First-principles data

Q: What does PBEsol give for LaY3O4F4 in I4mm?
A: The orientationally averaged effective hole mass (harmonic average) is 2.338 mₑ, the Voigt–Reuss–Hill shear modulus is 45.81 GPa, the modulus of elasticity (Hill average) is 122.8 GPa, the maximum zone-centre phonon frequency ω<sub>max</sub> of the modelled cell is 593.3 cm^-1, the Poisson's ratio ν<sub>H</sub> in the Hill approximation is 0.340 and the longitudinal wave speed c<sub>L</sub> in a polycrystal is 5.870 km s⁻¹.

Task: estimate the MGGAC result for Ga<sub>2</sub>S<sub>5</sub> in C2/m, #12.
Answer: orientationally averaged effective hole mass (harmonic average) 0.555 mₑ

Task: estimate the r2SCAN+D4 result for In5As3S3 in Pmm2.
Answer: orientationally averaged effective hole mass (harmonic average) 0.200 mₑ

Q: What does PBEsol give for CdSc<sub>2</sub>O<sub>4</sub> in Fd-3m, #227 (remark: doubtful)?
A: The orientationally averaged effective hole mass (harmonic average) is 0.867 mₑ.

Q: What does PBEsol give for GaAl<sub>4</sub>N<sub>5</sub> in R3m, #160?
A: The orientationally averaged effective hole mass (harmonic average) is 0.683 mₑ, the Voigt–Reuss–Hill shear modulus is 116.3 GPa, the modulus of elasticity (Hill average) is 292.0 GPa, the stiffness matrix element C11 is 394.8 GPa and the stiffness matrix element C12 is 120.1 GPa.

Task: estimate the PBEsol result for Ga<sub>3</sub>Al<sub>3</sub>Sb<sub>4</sub>As<sub>2</sub> in P3m1, #156 (remark: doubtful: the gap is so narrow that the bands may be inverted).
Answer: orientationally averaged effective hole mass (harmonic average) 0.101 mₑ

Task: estimate the r2SCAN result for BaCaSiS<sub>4</sub> in P2<sub>1</sub>/m, #11.
Answer: orientationally averaged effective hole mass (harmonic average) 0.994 mₑ and maximum zone-centre phonon frequency ω<sub>max</sub> of the modelled cell 562.8 cm^-1

Task: estimate the TM result for HgMg<sub>3</sub>TeSe<sub>3</sub> in Amm2, #38.
Answer: orientationally averaged effective hole mass (harmonic average) 0.297 mₑ and enthalpy of mixing ΔH<sub>mix</sub> from the Amm2 end members HgMg<sub>3</sub>Te<sub>4</sub> and HgMg<sub>3</sub>Se<sub>4</sub> -2.249 meV/atom